DFT results

CrFe3As4 (Pm) | r2SCAN meta-GGA | magnetization M: 0.00 μB/atom
Ca$_{16}$MnV$_{15}$O$_{48}$ (P$\bar{1}$) | r2SCAN+U | enthalpy of formation: -2.92 eV atom⁻¹
CaLaAl (11$\bar{2}$3) surface (P6$_{3}$/mmc) | r2SCAN meta-GGA | surface energy σ: 0.98 J m-2
SrCuZnAs2 (P3m1), no spin | r2SCAN+rVV10 | D$_{calc}$: 5.75 g/cc | E$_{coh}$: 3.41 eV atom⁻¹ | Fermi-level density of states: 0.403 per eV per atom
Mg$_{23}$Zn$_{8}$SnS$_{32}$ (P$\bar{4}$2m) | a fit to the RPA's screening (on r2SCAN's bands) | screening parameter: 1.20 Å⁻¹
A15 Nb$_{3}$Pt, non-spin-polarized | r2SCAN+rVV10 | D$_{calc}$: 11.48 g/cc | E$_{coh}$: 7.06 eV atom⁻¹ | Fermi-level density of states: 1.335 per eV per atom [experiment: Nb3Pt (Pm-3n): density 11.5 g/cm³]
CdAsP (Pna2$_{1}$) | HSE06 hybrid DFT | calculated VBM–CBM gap: 1.85 eV
AgNb$_{2}$Te$_{4}$ (C2/m) | r2SCAN+rVV10 | volume per atom: 25.1 Å^3/atom
CuBe$_{2}$GaTe$_{4}$ (I$\bar{4}$2m) | r2SCAN meta-GGA | D$_{calc}$: 5.51 g/cc | energy above the lowest-energy combination of other phases: 19 meV atom⁻¹ | E$_{coh}$: 3.31 eV atom⁻¹
GaSiO$_{3}$ (001) surface (P2$_{1}$) | r2SCAN+rVV10 | E$_{vac}$ − E$_{VBM}$ (semilocal DFT): 4.18 eV | electron affinity (semilocal DFT): 2.92 eV
Sr$_{2}$CaTi$_{3}$O$_{9}$ (P4/mmm) | HSE06 hybrid DFT | calculated direct gap E$_{g}$^dir: 3.79 eV
wolframite-type ferric niobate, ion: O, by: vacancy, directions: 1 | HSE06 (on a learned potential's structures, which DFT didn't relax again where its forces were small, with any size correction from that potential's own relaxations, and in HSE06's lattice) | V_O hopping barrier E$_{mig}$ for the easiest percolating pathway at the HSE06 level: 1.00 eV